Task: estimate the LDA result for wurtzite CdS (space group P63mc).
Answer: calculated direct band gap 0.979 eV
Experiment gives it a band gap of 2.42 eV (wurtzite, at Γ).

Task: estimate the PET-OMAD-S (machine-learned potential) result for orthorhombic ordered Si0.5Ge0.25Sn0.25 (space group Pmm2, orthorhombic) (+2.25% biaxial (001) strain at constant perpendicular cell length).
Answer: minimum optical phonon frequency ω_min at the Γ point (imaginary modes negative) 76.86 cm^-1

Task: estimate the PET-OMAD-S (machine-learned potential) result for rhombohedral BAlN2 (space group R3m, rhombohedral).
Answer: average lattice thermal conductivity at room temperature 49.56 W/(m·K), lattice thermal conductivity perpendicular to the c axis at room temperature 55.99 W/(m·K) and lattice thermal conductivity (κ_xx + κ_yy + κ_zz)/3 at room temperature with one isotope per element 50.51 W/(m·K)

Q: What does PBEsol give for CuAu-ordered In0.5Ga0.5P (+3% biaxial strain parallel to (001))?
A: The isotropic shear modulus μ (Hill approximation) is 38.92 GPa, the Hill-averaged Young's modulus is 97.54 GPa, the c11 is 121.4 GPa, the c12 is 26.49 GPa and the c13 is 51.09 GPa.